alpha-GeTe, Mg_Ge center by DFT-HSE06 -> distance from the Mg atom to its nearest neighbour, Te (charge 0) 2.87 Å, displacement of the Mg atom from the lattice site (charge 0) 0.10 Å